{"compound": "β-silicon carbide", "system": "native Si interstitial, 3C polytype, charge +3, Td symmetry, atom: the defect's Si, with 4 C and 6 Si as neighbours", "method": "PBEsol at r²SCAN's lattice", "highest local vibrational mode (LVM) frequency with only this atom allowed to move [cm⁻¹]": 545}
{"compound": "h-boron nitride", "space_group": "P63/mmc", "system": "O on the N site neighboring a vacant B site, at the measured lattice, charge -1, C2v symmetry, atom: the defect's O, with 2 B as neighbours", "method": "HSE", "highest local vibrational mode (LVM) frequency with only this atom allowed to move [cm⁻¹]": 997}